First-principles data

MS-PBEl run on Sc4ZrFe5 (P4/mmm, #123), under 4 GPa finished: magnetization M = 0.38 Bohr magnetons per atom